* 4H-SiC [P63mc], Na on C's site, on the 2b site with 4 Si neighbours at a mean 1.88 Å: HSE (remark: a further charge may be stable) highest stable charge 3 e, lowest stable charge -1 e
* AlN (aluminum nitride), Re substituting for Al: r2SCAN with HSE06 band edges (remark: a charge may not be stable) highest stable charge 4 e
* monoclinic Al₇BN₈ [Cm, No. 8], O interstitial defect, an ordered alloy: r2SCAN with HSE06 band edges (remark: a lower state may be missing; the guest may have taken a host atom's site) highest stable charge 2 e
* B-tantalum(V) oxide, As interstitial defect: r2SCAN with HSE06 band edges (remark: a lower state may be missing; a further charge may be stable) highest stable charge 5 e, lowest stable charge -1 e